Calculated properties

Formula & Symmetry & Functional & Remark & Ta$_2$NbN$_3$–V$_2$NbN$_3$ mixing energy (P$\bar{6}$2m endmembers as reference) [meV per atom] \\
\hline
TaVNbN$_3$ & P3, No. 143 & GGA-PBE & doubtful: it includes the strain energy of another functional's geometry & 12.62 \\